DFT results

NbPdGe [P-62m], neutral Pd-on-Ge antisite (next to 3 Nb and 6 Pd), 27-atom cell / r2SCAN meta-GGA / average outward movement of the atoms coordinating the defect site: 0.019 Å / max. displacement of host atoms: 0.115 Å
Ca3LaZn8 [P3], v_Ca^{0} (next to 3 Ca, 1 La and 12 Zn), 36-atom cell / r2SCAN meta-GGA / average outward movement of the atoms coordinating the defect site: -0.007 Å / max. displacement of host atoms: 0.446 Å
Ba3MgSe8Y3 [R-3m], v_Ba^{0}, 30-atom cell / r2SCAN meta-GGA / average outward movement of the atoms coordinating the defect site: 0.049 Å / max. displacement of host atoms: 0.104 Å
TiTa2Nb3C3 [R3], neutral Ta vacancy (site 2 of 2), 36-atom cell / r2SCAN meta-GGA / average outward movement of the atoms coordinating the defect site: 0.070 Å / max. displacement of host atoms: 0.094 Å
N7Nb3Ti4 [C2/m], v_N^{0} (site 1 of 4), 42-atom cell / r2SCAN meta-GGA / average outward movement of the atoms coordinating the defect site: -0.079 Å / max. displacement of host atoms: 0.128 Å
Mg3Pd4Sb [R-3m], neutral Mg vacancy (8-fold site), 32-atom cell / r2SCAN meta-GGA / average outward movement of the atoms coordinating the defect site: 0.026 Å / max. displacement of host atoms: 0.060 Å
CdS2Te2Zn3 [P3m1], v_Zn^{0} (next to 4 Te), 32-atom cell / r2SCAN meta-GGA / average outward movement of the atoms coordinating the defect site: -0.174 Å / max. displacement of host atoms: 0.200 Å
Ti2NbPd9 [P4/mmm], neutral Pd vacancy (site 3 of 4), 48-atom cell / r2SCAN meta-GGA / average outward movement of the atoms coordinating the defect site: -0.045 Å / max. displacement of host atoms: 0.053 Å
Mg5MnPt6 [Immm], v_Pt^{0} (next to 6 Mg, 2 Mn and 4 Pt), 24-atom cell / r2SCAN meta-GGA / average outward movement of the atoms coordinating the defect site: -0.021 Å / max. displacement of host atoms: 0.096 Å
Au3Pt12V [P4/mmm], Va_Pt^{0} (site 5 of 5), 32-atom cell / r2SCAN meta-GGA / average outward movement of the atoms coordinating the defect site: -0.043 Å / max. displacement of host atoms: 0.169 Å
CoFe4Ni11 [C2/m], v_Fe^{0} (next to 1 Co and 11 Ni), 48-atom cell / DFT (PBEsol) / average outward movement of the atoms coordinating the defect site: -0.019 Å / max. displacement of host atoms: 0.028 Å
Pb5S7Sn2 [P-1], v_Pb^{0} (site 2 of 3), 28-atom cell / DFT (PBEsol) / average outward movement of the atoms coordinating the defect site: 0.095 Å / max. displacement of host atoms: 0.204 Å
CdZnSiO4 [Cm], neutral Zn vacancy (6-fold site), 28-atom cell / DFT (PBEsol) / average outward movement of the atoms coordinating the defect site: 0.047 Å / max. displacement of host atoms: 0.269 Å
full-Heusler GaRu2V, neutral vanadium-on-Ga antisite defect, 32-atom cell / r2SCAN meta-GGA / average outward movement of the atoms coordinating the defect site: -0.036 Å / max. displacement of host atoms: 0.036 Å
MnMoNi14 [P4/mmm], Mn_Ni^{0} (site 2 of 5), 32-atom cell / r2SCAN meta-GGA / average outward movement of the atoms coordinating the defect site: 0.026 Å / max. displacement of host atoms: 0.039 Å
Cs5AuO2Se [P4/mmm], neutral Se-on-Au antisite, 36-atom cell / r2SCAN meta-GGA / average outward movement of the atoms coordinating the defect site: 0.015 Å / max. displacement of host atoms: 0.042 Å